DFT results

Task: estimate the HSE06 result for C2O2Tl (#12).
Answer: computed minimum direct band gap 2.88 eV